Simulation summary

interfacial diffusion of Ru at the Cu(111)/TaN(0001) coincidence interface with N-terminated WC-type TaN, near-coincidence 4:3 cell, rotated through 30°, TaN layer under -0.6% and -0.6% in-plane strain
functional: r2SCAN
remark: this method missed its lab check; an idealized interface
energy of substitutional Ru relative to the lowest-energy Ru configuration there: 0.00 eV
energy difference between the substitutional Ru–vacancy pair on Cu sites and the most stable state of Ru there: 0.33 eV